First-principles data

* triclinic H6Cd2SeSBr6 in P1, #1: r²SCAN+D3(BJ) (remark: doubtful: it includes the strain energy of another functional's geometry) E_mix (ref. H3CdSBr3 and H3CdSeBr3, both P1) 0.282 meV per atom